Relaxed structures from a DFT study of interstitial In near the interface of amorphous HfO2 on amorphous InGaZn4O7

They can include metastable forms and reference structures, such as a clean host or a free molecule. Learned potentials proposed many of the starting structures, and made any amorphous part.

A periodic cell (Ga11Hf40In12O157Zn44, charge +2, net moment 1 μB), relaxed in r2SCAN:
264
Lattice="11 0 0 0 11 0 0 0 26.5684" pbc="T T T"
O 4.383 8.62 0.136
O 10.953 7.115 0.53
O 2.959 6.464 0.639
In 1.436 2.499 0.843
O 9.705 9.492 0.849
O 6.762 8.967 0.915
Zn 0.16 10.759 1.05
Zn 7.333 7.111 1.097
O 6.169 5.542 1.311
Zn 5.91 1.809 1.449
O 1.31 4.464 1.459
Zn 2.86 8.344 1.454
O 1.852 9.935 1.505
O 5.186 10.986 1.538
In 7.981 10.51 1.571
O 10.843 1.543 2.031
Zn 4.421 6.014 1.96
Zn 3.335 0.023 2.12
Zn 10.174 7.923 2.149
O 7.783 1.43 2.32
O 2.602 1.807 2.445
Zn 5.538 9.126 2.515
Zn 6.974 4.384 2.646
O 5.46 3.216 2.708
O 8.925 4.1 2.664
Ga 9.29 2.328 2.785
O 8.436 7.233 2.753
O 4.242 7.778 2.883
Zn 1.463 5.17 3.196
O 3.451 5.385 3.592
O 0.129 6.508 3.618
O 7.059 9.949 3.586
Zn 0.963 1.784 3.715
In 3.662 3.175 3.658
O 10.283 9.162 3.873
O 4.009 10.556 3.993
In 9.095 5.69 4.082
Zn 5.796 0.246 4.353
O 1.679 3.497 4.386
Zn 8.236 8.663 4.399
O 9.925 1.822 4.531
O 7.12 4.886 4.617
Ga 3.637 6.991 4.616
O 2.214 8.315 4.582
Ga 0.418 7.95 4.734
Zn 10.138 10.891 4.739
O 4.955 2.021 5.043
O 1.271 0.254 5.106
Ga 2.756 10.002 5.138
Zn 6.027 3.544 5.231
O 8.363 7.182 5.612
O 5.094 7.353 5.693
O 10.103 4.917 5.81
Zn 1.11 4.667 5.89
Zn 9.613 3.042 6.094
Zn 6.61 6.183 6.062
O 8.968 10.244 6.15
O 2.452 6.053 6.261
O 6.038 10.852 6.384
O 0.157 7.89 6.555
Ga 1.184 1.294 6.66
Zn 5.4 8.971 6.684
Zn 4.684 1.314 6.794
O 5.26 4.431 6.849
Ga 7.75 0.334 6.934
O 0.531 2.969 6.895
O 3.325 9.445 6.86
O 8.115 2.234 7.149
In 9.533 6.53 7.258
O 2.855 1.086 7.415
Zn 2.042 7.698 7.462
Zn 10.336 9.488 7.464
Zn 3.704 5.286 7.608
O 0.034 0.331 7.748
O 7.643 5.498 7.792
In 6.537 3.635 8.347
O 6.397 8.357 8.289
Ga 2.74 10.426 8.437
O 5.219 1.962 8.567
Zn 0.625 3.769 8.683
O 10.636 5.418 8.671
O 7.741 0.144 8.803
O 9.505 8.269 8.803
O 1.427 9.147 8.798
O 3.412 6.928 8.871
O 2.536 4.172 9.003
Zn 8.84 1.847 9.081
Zn 3.343 2.39 9.264
In 6.819 6.436 9.434
Zn 4.684 8.316 9.394
Zn 5.831 0.381 9.497
Ga 0.359 0.751 9.528
O 4.238 10.21 9.565
O 10.61 2.422 9.749
O 5.478 4.858 9.841
In 7.863 9.262 9.815
O 2.139 0.757 9.859
O 7.736 3.074 10.138
Ga 10.239 5.842 10.381
In 2.566 5.804 10.473
In 0.124 8.857 10.482
O 10.202 10.757 10.466
O 6.168 7.919 10.743
O 8.434 6.15 10.824
O 0.68 6.889 10.92
O 3.917 2.19 11.176
O 6.638 10.867 11.27
Zn 5.07 3.821 11.366
In 3.354 10.971 11.522
Zn 8.357 4.329 11.607
O 10.352 4.477 11.646
O 8.98 8.831 11.555
In 6.929 1.857 11.817
Zn 10.512 2.538 11.792
O 1.57 9.787 11.966
O 2.057 4.582 12.141
O 3.736 6.591 12.096
Zn 9.318 10.664 12.241
Zn 2.455 2.693 12.346
Ga 5.238 7.615 12.302
O 4.322 9.208 12.334
O 8.918 1.585 12.565
Zn 8.315 7.35 12.567
Zn 2.547 8.27 12.714
O 0.845 1.725 12.93
Zn 0.441 5.469 13.082
Zn 5.873 10.36 13.064
O 4.979 4.067 13.272
O 4.254 0.532 13.444
O 6.538 6.974 13.411
O 8.156 4.199 13.522
Zn 3.323 5.157 13.574
Zn 0.963 10.775 13.712
O 9.637 6.662 13.836
O 1.466 7.115 13.808
O 10.123 9.938 13.894
O 6.625 1.864 13.97
Zn 6.42 5.033 14.021
Ga 8.36 2.489 14.34
O 2.841 2.837 14.312
O 7.039 9.546 14.312
Zn 10.829 8.129 14.356
O 10.853 4.256 14.618
Hf 4.743 2.253 14.74
O 4.418 8.198 14.924
O 2.112 9.535 14.881
Hf 0.925 2.552 15.001
Zn 3.958 10.204 15
Hf 9.235 5.284 15.313
O 9.678 1.688 15.368
O 3.017 5.604 15.42
Hf 8.706 10.206 15.393
Hf 6.415 7.82 15.546
O 1.105 0.693 15.551
O 7.208 5.865 15.626
Hf 2.529 7.556 15.648
O 4.7 0.729 16.127
O 8.149 3.629 16.082
O 5.033 3.738 16.091
O 8.43 8.286 16.082
O 0.594 7.839 16.235
O 7.561 0.551 16.398
O 1.738 3.237 16.747
O 10.209 9.927 16.662
Hf 1.271 10.242 16.946
O 5.371 6.63 17.048
O 5.905 9.161 17.028
Hf 3.298 4.566 17.146
O 9.702 5.964 17.112
O 2.883 8.881 17.269
Hf 8.76 2.034 17.357
Hf 6.567 4.761 17.415
Hf 10.054 7.96 17.536
Hf 5.899 0.136 17.669
O 1.949 0.686 18.101
O 10.206 3.482 18.13
O 2.866 6.297 18.127
Hf 4.488 8.01 18.215
O 10.253 0.978 18.297
O 7.31 3.048 18.38
Hf 0.914 2.298 18.521
O 4.859 4.363 18.511
O 0.292 9.335 18.735
O 7.651 5.895 18.774
O 7.634 0.514 18.863
O 8.669 8.726 18.89
O 4.806 9.958 18.985
O 2.319 3.859 19.125
O 5.157 1.562 19.209
Hf 9.534 5.119 19.206
O 0.146 6.717 19.181
Hf 9.392 10.606 19.601
O 5.6 7.452 19.836
Hf 1.778 5.708 20.03
Hf 4.198 3.297 20.099
Hf 7.64 7.696 20.284
Hf 7.231 2.079 20.37
O 0.674 2.046 20.526
O 8.64 3.707 20.488
O 2.745 7.581 20.526
Hf 1.137 8.894 20.466
Hf 4.398 0.049 20.568
O 2.43 10.402 20.581
O 10.957 4.684 20.741
O 9.013 1.18 20.834
O 8.979 6.443 20.946
O 5.887 3.49 21.119
O 10.897 10.43 21.083
O 3.367 1.741 21.186
O 3.503 5.002 21.167
O 8.368 9.553 21.27
O 6.22 0.535 21.4
Hf 10.062 2.777 21.578
Hf 4.676 7.426 21.683
Hf 1.614 0.8 21.883
O 4.708 9.497 21.887
O 10.96 8.026 22.045
O 6.702 8.021 22.149
O 1.383 5.974 22.292
Hf 10.193 5.92 22.484
O 5.712 5.923 22.626
O 7.772 2.533 22.678
Hf 6.594 10.06 22.724
O 1.684 3.225 22.927
Hf 9.886 9.901 22.857
O 10.844 1.181 22.967
Hf 6.518 4.109 23.002
O 1.656 9.732 22.982
Hf 2.896 4.672 23.116
O 10.274 3.972 23.221
O 8.239 5.502 23.444
O 3.54 7.336 23.351
Hf 1.509 7.722 23.484
O 4.586 3.518 23.648
O 8.279 10.908 23.564
O 2.41 1.001 23.796
O 8.825 8.289 23.773
Hf 7.095 7.106 24.094
O 5.703 0.621 24.236
Hf 0.5 2.491 24.516
O 10.924 6.723 24.461
O 6.039 8.913 24.501
Hf 7.732 1.527 24.654
O 10.797 9.668 24.721
O 2.424 5.705 24.822
Hf 4.057 1.915 24.886
Zn 9.108 4.171 24.92
O 7.161 3.592 24.99
Hf 1.852 10.443 25
O 9.521 2.113 25.116
O 5.588 6.128 25.242
O 2.137 8.428 25.296
Hf 3.898 7.176 25.462
O 2.362 2.94 25.582
Hf 9.836 8.108 25.64
O 3.652 0.056 25.811
O 10.947 4.124 25.754
O 8.175 7.011 25.901
O 0.801 0.877 26.045
Hf 5.546 10.195 26.074
O 7.269 0.398 26.315
Zn 5.885 4.422 26.259
O 5.077 2.637 26.437
Hf 1.092 5.638 26.4

A periodic cell (Ga11Hf40In12O157Zn44, charge +2, net moment 1 μB), relaxed in r2SCAN:
264
Lattice="11 0 0 0 11 0 0 0 26.5684" pbc="T T T"
O 4.376 8.641 0.105
O 10.938 7.144 0.541
O 2.941 6.499 0.643
In 1.52 2.545 0.815
O 6.763 9.002 0.902
O 9.717 9.527 0.864
Zn 0.167 10.81 1.035
Zn 7.301 7.143 1.107
O 6.171 5.563 1.321
Zn 5.918 1.85 1.421
Zn 2.857 8.396 1.407
O 5.203 0.036 1.465
O 1.322 4.499 1.457
O 1.85 9.979 1.539
In 7.989 10.555 1.548
Zn 4.412 6.02 1.938
O 10.889 1.611 1.98
Zn 3.352 0.105 2.05
Zn 10.15 7.962 2.144
O 7.825 1.496 2.254
O 2.661 1.888 2.439
Zn 5.53 9.245 2.498
O 5.426 3.253 2.627
O 8.922 4.171 2.63
Ga 9.329 2.41 2.707
Zn 6.939 4.392 2.703
O 8.42 7.286 2.767
O 4.291 7.828 2.822
Zn 1.499 5.21 3.202
O 3.469 5.474 3.636
O 0.132 6.543 3.593
O 7.088 10.024 3.553
Zn 1.009 1.839 3.668
In 3.742 3.236 3.74
O 10.285 9.239 3.874
O 4.092 10.538 3.864
In 9.06 5.726 4.086
Zn 5.823 0.279 4.399
O 1.72 3.538 4.399
Zn 8.17 8.671 4.362
O 9.979 1.903 4.46
Ga 3.761 7.139 4.519
O 7.122 4.872 4.631
O 2.263 8.35 4.646
Zn 10.045 10.992 4.63
Ga 0.453 8.008 4.656
Ga 2.825 10.085 5.046
O 1.397 0.365 5.053
O 4.978 2.061 5.067
Zn 6.335 3.37 5.492
O 8.278 7.232 5.622
O 10.054 4.955 5.828
O 5.061 7.406 5.784
Zn 1.044 4.623 5.891
Zn 9.571 3.06 6.06
Zn 6.561 6.148 6.104
O 8.867 10.461 6.091
O 2.362 5.934 6.426
O 0.037 7.913 6.441
O 6.055 10.873 6.384
Ga 1.244 1.357 6.618
O 7.808 2.431 6.71
O 3.531 9.828 6.738
Zn 4.625 1.238 6.781
O 0.455 2.97 6.942
O 5.468 4.537 6.919
Zn 5.423 9.001 6.864
Ga 7.681 0.56 6.959
Zn 10.21 9.563 7.141
In 9.447 6.548 7.252
Zn 3.871 5.395 7.542
Zn 1.637 7.288 7.505
O 0.125 0.25 7.602
O 2.813 1.25 7.603
O 7.624 5.702 7.979
O 5.296 2.114 8.424
In 6.765 3.683 8.431
Ga 2.756 10.332 8.351
O 6.429 8.45 8.494
O 10.978 5.705 8.564
Zn 0.87 3.945 8.65
O 9.704 8.443 8.688
O 1.879 8.66 8.746
O 7.603 0.27 8.82
O 2.788 4.264 8.923
Zn 3.458 2.462 9.1
O 4.302 6.663 9.154
Ga 0.173 0.963 9.307
Zn 5.722 0.555 9.479
In 8.016 9.329 9.52
O 4.239 10.36 9.535
In 6.524 6.514 9.615
O 1.704 0.029 9.774
O 0.317 2.619 9.922
O 8.223 3.292 9.878
Zn 4.5 8.474 9.865
In 0.314 9.171 10.059
Ga 10.356 5.88 10.249
O 9.927 10.942 10.2
O 5.659 4.541 10.311
Zn 8.28 1.468 10.424
In 3.585 5.277 10.622
O 8.516 6.266 10.68
O 3.639 1.968 10.991
O 0.2 7.331 11.129
O 6.009 7.986 11.14
O 6.41 1.281 11.168
Zn 5.455 2.954 11.496
Zn 8.356 4.38 11.46
O 8.707 9.094 11.516
In 3.042 10.899 11.472
O 10.41 4.653 11.635
O 3.557 8.861 11.737
Zn 10.685 2.716 11.76
O 2.14 4.495 12.085
Zn 9.392 7.35 12.123
O 1.06 9.929 12.05
Zn 1.862 8.079 12.234
Zn 9.794 10.703 12.183
O 9.09 1.592 12.317
Zn 2.436 2.621 12.311
O 3.841 6.303 12.404
Zn 7.239 8.557 12.607
Ga 4.791 7.78 12.733
In 6.159 0.07 12.871
O 0.843 1.756 13.042
Zn 0.606 5.372 13.069
O 4.123 0.458 13.349
O 5.113 3.805 13.253
O 8.154 4.153 13.401
O 6.385 7.052 13.571
Zn 3.408 4.905 13.697
Zn 6.441 5.096 13.806
O 1.346 7.114 13.765
Ga 8.361 2.354 13.919
O 9.528 6.728 13.885
O 10.045 9.906 13.941
Zn 0.869 10.852 13.877
O 6.633 1.708 14.106
O 2.883 2.874 14.322
O 7.071 9.622 14.287
Zn 10.737 8.131 14.489
O 10.858 4.251 14.588
O 4.387 8.323 14.6
Hf 4.792 2.304 14.814
O 2.035 9.67 14.941
Hf 0.999 2.627 15.031
Zn 3.918 10.271 14.962
O 9.424 1.567 15.225
Hf 9.185 5.256 15.273
O 2.988 5.663 15.466
Hf 2.503 7.627 15.458
Hf 8.709 10.248 15.481
O 7.167 5.82 15.605
Hf 6.437 7.77 15.603
O 0.946 0.811 15.709
O 4.664 0.714 16.12
O 8.147 3.695 16.126
O 4.989 3.767 16.112
O 8.365 8.3 16.132
O 0.631 7.769 16.226
O 7.526 0.461 16.564
O 10.249 9.857 16.673
O 1.787 3.29 16.787
O 9.695 5.961 17.05
O 5.278 6.621 16.978
O 5.782 9.14 16.996
Hf 1.288 10.236 16.993
O 2.906 8.812 17.15
Hf 8.735 2.074 17.223
Hf 3.287 4.655 17.229
Hf 6.576 4.698 17.378
Hf 10.111 7.9 17.573
Hf 5.822 0.093 17.721
O 10.198 3.474 18.06
O 1.941 0.68 18.159
Hf 4.425 7.964 18.226
O 10.158 0.965 18.273
O 7.234 2.901 18.311
O 2.901 6.306 18.338
Hf 0.873 2.289 18.52
O 4.859 4.344 18.526
O 7.632 5.828 18.707
O 0.425 9.245 18.713
O 8.735 8.671 18.922
O 7.456 0.313 19.031
O 4.693 9.918 19.011
O 0.096 6.634 19.148
O 5.09 1.537 19.225
O 2.274 3.862 19.169
Hf 9.512 5.09 19.173
Hf 9.3 10.615 19.606
O 5.587 7.428 19.839
Hf 4.167 3.3 20.115
Hf 1.732 5.69 20.113
Hf 7.174 2.029 20.333
Hf 7.621 7.701 20.302
O 8.599 3.656 20.395
O 0.576 2.057 20.509
Hf 1.123 8.934 20.532
Hf 4.356 0.048 20.601
O 2.394 10.443 20.646
O 2.674 7.58 20.66
O 8.946 1.162 20.844
O 10.881 4.681 20.772
O 8.911 6.399 20.937
O 5.876 3.472 21.112
O 10.823 10.427 21.066
O 3.326 1.765 21.182
O 3.472 4.974 21.227
O 8.306 9.537 21.283
O 6.148 0.572 21.47
Hf 9.957 2.783 21.599
Hf 4.658 7.402 21.698
Hf 1.562 0.876 21.886
O 4.705 9.474 21.882
O 10.924 7.971 22.035
O 6.684 7.99 22.162
O 1.349 5.909 22.332
Hf 10.139 5.925 22.491
O 7.824 2.576 22.671
O 5.693 5.908 22.651
Hf 6.596 10.04 22.707
O 1.622 3.13 22.882
Hf 9.892 9.901 22.881
O 10.799 1.169 22.995
Hf 6.49 4.101 22.991
O 1.513 9.702 22.968
O 10.242 3.972 23.245
Hf 2.83 4.583 23.156
O 3.543 7.374 23.376
O 8.224 5.511 23.452
Hf 1.502 7.681 23.474
O 8.27 10.92 23.543
O 4.562 3.491 23.616
O 2.469 0.929 23.743
O 8.818 8.293 23.778
Hf 7.08 7.108 24.116
O 5.692 0.634 24.253
Hf 0.426 2.507 24.536
O 10.909 6.741 24.479
O 6.053 8.927 24.489
Hf 7.722 1.529 24.643
O 2.402 5.717 24.817
O 10.741 9.728 24.771
Hf 4.056 1.887 24.864
Zn 9.068 4.198 24.943
O 7.127 3.594 24.979
Hf 1.822 10.445 24.971
O 9.487 2.132 25.169
O 5.575 6.141 25.262
O 2.1 8.436 25.286
O 2.339 2.976 25.487
Hf 3.886 7.182 25.457
Hf 9.821 8.132 25.65
O 3.621 0.058 25.818
O 10.919 4.156 25.765
O 8.166 7.022 25.915
O 0.822 0.914 26.025
Hf 5.544 10.214 26.055
O 7.286 0.399 26.284
Zn 5.875 4.428 26.281
O 5.039 2.656 26.411
Hf 1.067 5.671 26.404

A periodic cell (Ga11Hf40In12O157Zn44, charge +2, net moment 1 μB), relaxed in r2SCAN:
264
Lattice="11 0 0 0 11 0 0 0 26.5684" pbc="T T T"
O 4.421 8.639 0.079
O 2.972 6.501 0.621
O 10.979 7.131 0.567
In 1.537 2.531 0.81
O 6.808 8.979 0.897
O 9.748 9.506 0.892
Zn 0.182 10.804 1.015
Zn 7.344 7.114 1.113
O 6.195 5.521 1.344
Zn 2.852 8.402 1.311
Zn 5.942 1.836 1.448
O 1.37 4.489 1.433
O 5.231 0.012 1.5
O 1.872 9.983 1.516
In 8.02 10.533 1.557
Zn 4.42 6.002 1.879
O 10.907 1.599 1.969
Zn 3.38 0.062 2.081
Zn 10.185 7.941 2.18
O 7.834 1.467 2.265
O 2.668 1.85 2.444
Zn 5.589 9.227 2.475
Ga 9.347 2.353 2.717
O 8.94 4.12 2.695
Zn 6.981 4.371 2.694
O 5.518 3.155 2.814
O 8.439 7.252 2.794
O 4.331 7.829 2.75
Zn 1.468 5.17 3.184
O 3.456 5.455 3.584
O 0.132 6.486 3.65
O 7.098 9.997 3.593
Zn 1.011 1.786 3.67
In 3.704 3.204 3.721
O 10.311 9.149 3.925
O 4.07 10.518 3.941
In 9.085 5.702 4.11
Zn 5.812 0.259 4.409
O 1.7 3.513 4.386
Ga 3.707 7.16 4.359
Zn 8.248 8.686 4.427
O 10.003 1.798 4.45
O 2.244 8.34 4.565
O 7.112 4.854 4.676
Zn 10.123 10.892 4.738
Ga 0.462 7.919 4.761
O 1.352 0.312 5.09
Ga 2.787 10.044 5.105
O 4.903 2.029 5.161
Zn 6.168 3.404 5.335
O 8.268 7.188 5.662
O 4.924 7.283 5.77
Zn 1.051 4.61 5.89
O 10.032 4.898 5.859
Zn 9.646 2.977 5.99
Zn 6.62 6.174 6.077
O 8.923 10.248 6.148
O 6.033 10.809 6.409
O 2.177 6.006 6.483
O 0.037 7.859 6.533
Ga 1.235 1.315 6.652
O 7.981 2.186 6.735
Zn 5.317 8.988 6.769
O 3.404 9.69 6.825
Zn 4.641 1.177 6.872
O 0.486 2.948 6.918
O 5.351 4.598 6.936
Ga 7.728 0.312 7.015
Zn 3.974 6.081 7.107
In 9.482 6.527 7.288
Zn 10.298 9.476 7.38
O 2.832 1.183 7.597
O 0.067 0.274 7.652
Zn 1.545 7.236 7.878
O 7.744 5.425 7.982
In 7.203 3.401 8.246
O 6.291 8.121 8.246
Zn 4.386 3.828 8.408
Ga 2.606 10.305 8.45
O 5.432 2.131 8.466
Zn 0.622 3.915 8.644
O 10.92 5.719 8.703
O 9.482 8.292 8.765
O 1.351 8.966 8.78
O 7.536 0.038 8.882
O 3.488 6.857 8.92
O 2.574 3.999 9.093
Ga 0.093 0.885 9.384
Zn 2.737 2.111 9.444
Zn 5.644 0.445 9.527
Zn 4.663 8.309 9.504
In 6.672 6.177 9.627
O 4.149 10.19 9.553
In 7.721 9.03 9.655
O 10.808 2.603 9.816
O 1.835 0.457 9.886
O 5.214 4.674 10.126
O 7.625 3.18 10.327
Ga 10.335 5.956 10.443
In 10.961 9.02 10.413
O 9.947 10.911 10.385
Zn 8.224 1.254 10.537
In 3.219 5.517 10.556
O 8.48 6.143 10.83
O 6.108 7.816 10.794
O 3.784 1.992 11.074
O 0.542 7.157 11.109
O 6.401 0.879 11.274
In 5.696 2.906 11.443
O 8.791 8.934 11.495
In 3.301 10.881 11.615
Zn 8.522 4.324 11.674
O 10.483 4.553 11.67
Zn 10.734 2.592 11.787
O 1.526 9.744 11.984
O 3.714 6.881 12.135
O 2.23 4.622 12.178
Zn 2.066 7.924 12.25
O 4.857 9.669 12.26
Zn 9.326 10.611 12.337
O 9.06 1.579 12.382
Zn 2.606 2.697 12.445
Zn 8.292 7.389 12.543
Ga 5.186 7.927 12.579
O 0.971 1.761 13.005
Zn 0.508 5.462 13.121
Zn 6.172 10.921 13.052
O 5.113 3.983 13.173
O 6.552 7.025 13.433
O 3.974 0.774 13.519
O 8.166 4.126 13.544
Zn 3.452 5.08 13.683
O 9.56 6.649 13.839
O 1.376 7.11 13.837
Zn 0.983 10.836 13.764
O 6.556 1.755 13.934
O 10.18 9.937 13.913
Ga 8.312 2.316 13.992
Zn 6.454 5.077 13.995
O 7.142 9.688 14.264
O 2.924 3.089 14.385
Zn 10.724 8.099 14.409
O 10.886 4.242 14.623
O 4.511 8.297 14.674
Hf 4.791 2.252 14.813
O 2.156 9.719 14.909
Zn 4.056 10.281 14.853
Hf 1.074 2.664 15.038
O 9.407 1.551 15.252
Hf 9.243 5.255 15.331
Hf 8.734 10.318 15.428
O 3.106 5.753 15.46
Hf 2.577 7.715 15.456
Hf 6.502 7.871 15.539
O 0.989 0.832 15.649
O 7.24 5.899 15.611
O 5.076 3.827 16.071
O 8.455 8.341 16.089
O 4.714 0.745 16.166
O 8.169 3.73 16.198
O 0.662 7.918 16.208
O 7.528 0.507 16.537
O 10.248 9.961 16.686
O 1.833 3.32 16.801
Hf 1.306 10.267 16.932
O 5.378 6.64 17
O 5.872 9.157 17.006
O 9.771 6.011 17.084
Hf 3.362 4.675 17.191
O 2.935 8.827 17.189
Hf 8.736 2.077 17.288
Hf 6.612 4.752 17.396
Hf 10.128 7.985 17.531
Hf 5.875 0.11 17.73
O 1.96 0.696 18.127
O 10.248 3.513 18.072
Hf 4.491 7.975 18.208
O 10.198 1.023 18.306
O 2.967 6.3 18.333
O 7.27 2.956 18.37
Hf 0.92 2.31 18.526
O 4.901 4.34 18.517
O 7.698 5.88 18.747
O 0.398 9.322 18.708
O 8.748 8.7 18.911
O 7.555 0.391 18.995
O 4.774 9.914 19.023
O 5.137 1.535 19.24
O 2.332 3.859 19.183
Hf 9.588 5.126 19.184
O 0.184 6.706 19.196
Hf 9.376 10.624 19.602
O 5.62 7.415 19.84
Hf 4.208 3.284 20.103
Hf 1.804 5.701 20.098
Hf 7.665 7.672 20.267
Hf 7.235 2.047 20.364
O 8.666 3.676 20.423
O 0.644 2.04 20.519
Hf 1.143 8.9 20.483
Hf 4.404 0.033 20.607
O 2.439 10.405 20.642
O 2.723 7.579 20.669
O 10.953 4.684 20.765
O 9.01 1.162 20.867
O 8.983 6.413 20.948
O 5.909 3.477 21.124
O 10.886 10.414 21.076
O 3.372 1.747 21.19
O 3.529 4.976 21.233
O 8.362 9.537 21.285
O 6.209 0.552 21.462
Hf 10.036 2.78 21.585
Hf 4.705 7.393 21.693
Hf 1.617 0.839 21.891
O 4.768 9.461 21.885
O 6.746 7.961 22.143
O 10.974 7.98 22.051
O 1.397 5.915 22.342
Hf 10.198 5.92 22.49
O 7.841 2.56 22.679
O 5.721 5.909 22.692
Hf 6.678 10.006 22.668
O 1.657 3.126 22.881
Hf 9.95 9.898 22.887
O 10.852 1.151 23.005
Hf 6.521 4.093 22.998
O 1.554 9.722 23.001
Hf 2.869 4.574 23.144
O 10.286 3.965 23.24
O 3.588 7.41 23.379
O 8.265 5.496 23.459
Hf 1.549 7.693 23.473
O 4.598 3.489 23.643
O 8.314 10.902 23.555
O 2.524 0.933 23.761
O 8.869 8.278 23.789
Hf 7.133 7.101 24.115
O 5.723 0.663 24.291
Hf 0.462 2.505 24.528
O 10.966 6.736 24.497
O 6.114 8.932 24.478
Hf 7.759 1.515 24.635
O 2.459 5.713 24.806
O 10.777 9.723 24.795
Hf 4.09 1.892 24.893
Zn 9.098 4.188 24.933
O 7.151 3.574 24.989
Hf 1.864 10.447 24.987
O 9.521 2.132 25.165
O 5.631 6.145 25.292
O 2.132 8.431 25.303
Hf 3.937 7.178 25.431
O 2.363 2.98 25.495
Hf 9.867 8.118 25.663
O 3.661 0.061 25.844
O 10.944 4.157 25.762
O 8.212 7.005 25.928
O 0.849 0.914 26.026
Hf 5.588 10.214 26.04
O 7.32 0.393 26.299
Zn 5.904 4.417 26.266
Hf 1.1 5.669 26.375
O 5.034 2.675 26.49
